DFT results

When Ge7Si in Cmm2 (-1% biaxial strain in the (001) plane) is calculated with GFN1-xTB (tight binding), the strain energy per atom is 1.978 meV/atom and the avg. in-plane stress (+ = tension) is -1.367 GPa.
When tantalum pentoxide in #59 (-0.5% biaxial strain in the (001) plane) is calculated with PET-OMAD-S (machine-learned potential) (remark: doubtful), the strain energy per atom is 1.171 meV/atom and the avg. in-plane stress (+ = tension) is -2.611 GPa.
We ran MACE-MPA-0 (machine-learned potential) on PtNi3GeSi3 in #6 (+1.2% biaxial strain in the (001) plane) and found that its strain energy per atom is 2.546 meV/atom and its avg. in-plane stress (+ = tension) is 2.517 GPa.
We ran PBEsol on Ge2BiSbTeSe4 in Cm (-1.2% biaxial strain in the (100) plane) (remark: doubtful) and found that its strain energy per atom is 2.496 meV/atom.
We ran SevenNet-0 (machine-learned potential) on W2MoN3 in Imm2 (+1.2% biaxial strain in the (001) plane) and found that its strain energy per atom is 4.818 meV/atom and its avg. in-plane stress (+ = tension) is 6.090 GPa.
We ran PET-OMat-S (machine-learned potential) on ordered Mg0.75Zn0.25S in #12 (-2.4% biaxial strain in the (010) plane) and found that its strain energy per atom is 10.53 meV/atom and its avg. in-plane stress (+ = tension) is -4.090 GPa.
We ran GFN1-xTB (tight binding) on 4H-silicon carbide in #186 (+4.5% biaxial strain in the (0001) plane) and found that its strain energy per atom is 64.21 meV/atom and its avg. in-plane stress (+ = tension) is 18.71 GPa.
When MgGa2GeN4 in I-4 (-0.75% biaxial strain in the (001) plane) is calculated with PBEsol, the strain energy per atom is 0.942 meV/atom and the avg. in-plane stress (+ = tension) is -1.796 GPa.
We ran PBEsol on TiNb3Al2C2 in #156 (+2.4% biaxial strain in the (0001) plane) (remark: doubtful) and found that its strain energy per atom is 15.51 meV/atom.
When GeSi2N4 in #6 (+1.5% uniaxial strain along [010]) is calculated with PBE, the strain energy per atom is 3.294 meV/atom and the stress along the uniaxial loading direction (positive for tension) is 6.327 GPa.
When a nanosheet of In3GaSe3S (-2.4% biaxial strain in its plane) is calculated with PBE, the strain energy per atom is 10.17 meV/atom and the average in-plane stress (tensile positive) is -1.901 N/m.
When lithium niobite in #194 (+1% biaxial strain in the (11-20) plane, other dimensions held) is calculated with PBEsol, the strain energy per atom is 1.865 meV/atom and the avg. in-plane stress (+ = tension) is 3.749 GPa.
We ran MACE-MPA-0 (machine-learned potential) on Mg2TiGeO6 in R3 (+1% biaxial strain in the (0001) plane) and found that its strain energy per atom is 2.516 meV/atom and its avg. in-plane stress (+ = tension) is 3.861 GPa.
We ran MACE-MPA-0 (machine-learned potential) on ZrSi4GeN8 in I-4 (-1.6% biaxial strain in the (001) plane) and found that its strain energy per atom is 2.751 meV/atom and its avg. in-plane stress (+ = tension) is -2.554 GPa.
We ran PBEsol on Sn3S2Se in Immm (-3% biaxial strain in the (100) plane, other dimensions held) and found that its strain energy per atom is 21.75 meV/atom and its avg. in-plane stress (+ = tension) is -4.777 GPa.
We ran MEAM (force field) on 3C-aluminum nitride (+2.4% uniaxial strain along [111]) and found that its strain energy per atom is 4.846 meV/atom and its stress along the uniaxial loading direction (positive for tension) is 6.314 GPa.
We ran PET-MAD-S 1.6 (machine-learned potential) on ordered CdS0.6Se0.4 in #160 (+1.5% uniaxial strain along [0001], other dimensions held) and found that its strain energy per atom is 1.604 meV/atom and its stress along the uniaxial loading direction (positive for tension) is 1.276 GPa.
When zinc-blende beryllium oxide (+0.8% biaxial strain in the (111) plane) is calculated with Tersoff (force field), the strain energy per atom is 1.592 meV/atom and the avg. in-plane stress (+ = tension) is 4.242 GPa.
When ZnO in P42/mnm (+1% uniaxial strain along [001]) is calculated with PBE, the strain energy per atom is 0.614 meV/atom and the stress along the uniaxial loading direction (positive for tension) is 1.227 GPa.
We ran PET-OMAD-S (machine-learned potential) on rutile TiO2 in P42/mnm (+0.75% shear strain between [100] and [001]) and found that its strain energy per atom is 0.206 meV/atom and its shearing stress (τ) is 0.866 GPa.
We ran EAM (force field) on Co3Pt2Cu3 in #99 (-2% biaxial strain in the (001) plane) and found that its strain energy per atom is 4.355 meV/atom and its avg. in-plane stress (+ = tension) is -3.169 GPa.
When In8SeSTe6 in #35 (+1.5% uniaxial strain along [010]) is calculated with PET-OMat-S (machine-learned potential), the strain energy per atom is 0.599 meV/atom and the stress along the uniaxial loading direction (positive for tension) is 0.380 GPa.
We ran PET-OMat-S (machine-learned potential) on CoAuC2Se2 in #7 (-1% biaxial strain in the (001) plane) and found that its strain energy per atom is 2.298 meV/atom and its avg. in-plane stress (+ = tension) is -2.811 GPa.
When GaInAsSb in #25 (+1% uniaxial strain along [010]) is calculated with PBE, the strain energy per atom is 0.638 meV/atom and the stress along the uniaxial loading direction (positive for tension) is 0.709 GPa.